Calculated properties

formula  symmetry  case  theory  remark  energy of substitution [eV]
TaHf₂S₄Te₂  P3m1  selenium at the tellurium position (Se_Te) (next to 3 Ta), 1 in 8  rVV10  -  -0.67
OsLaRb₂O₆  Fm3̄m  zirconium at the lanthanum position (Zr_La), 1 in 4  AM05  doubtful: it includes the strain energy of another functional's geometry  0.16
InCd₂AgS₄  Cm  bromine at the sulfur position (Br_S) (next to 1 Ag, 1 Cd and 2 In), 1 in 16  DFT-PBEsol  -  0.69
ordered Hf₀.₆Ti₀.₄Se₁.₆Te₀.₄  -  sulfur at the selenium position (S_Se) (site 1 of 8) in a sheet, 1 in 16  DFT (LDA)  doubtful: it includes the strain energy of another functional's geometry  -0.60
ordered Ta₀.₅Nb₀.₅MoS₄  Pmm2  bismuth at the niobium position (Bi_Nb), 1 in 4  HSE06+D3(BJ)  -  4.98
Cu₄IrHf  F4̄3m  scandium at the hafnium position (Sc_Hf), 1 in 4  BEEF-vdW  -  0.18
zinc-blende HgSe  F-43m  Mn substituting for Hg, 1 in 16  DFT-HSE06  -  -1.40
Rh₂MgSrGe₂  P4mm  tin at the germanium position (Sn_Ge) (site 1 of 2), 1 in 8  vdW-DF3-opt2  doubtful: it includes the strain energy of another functional's geometry  0.33
chalcopyrite silver indium selenide  I4̄2d  tantalum at the silver position (Ta_Ag), 1 in 8  SCAN+rVV10  doubtful: it includes the strain energy of another functional's geometry  2.44
hexagonal-diamond germanium  -  iron on a lattice site (Fe_Ge), 1 in 48  DFT-PBEsol  -  1.81
Bi₄SnS₇  P3̄m1  arsenic at the sulfur position (As_S) (site 2 of 4), 1 in 21  DFT-r2SCAN  doubtful: it includes the strain energy of another functional's geometry  1.25
ordered SnSe₀.₂₅Te₀.₇₅  Cmmm  phosphorus at the selenium position (P_Se), 1 in 4  DFT (LDA)  doubtful: it includes the strain energy of another functional's geometry  1.14
Ag₃NO₃Se  R3c  phosphorus at the nitrogen position (P_N), 1 in 4  DFT-r2SCAN  -  -1.21
MoCs₃O₃F₃  R3  tantalum at the molybdenum position (Ta_Mo), 1 in 4  DFT-PBEsol  -  -0.31
silver aluminum sulfide  P3m1  iron at the silver position (Fe_Ag), 1 in 9  DFT-r2SCAN  -  1.11
KNa2PO3S  Cm  Sb substituting for S, 1 in 4  SevenNet-0+D3(BJ) (machine-learned potential)  -  2.99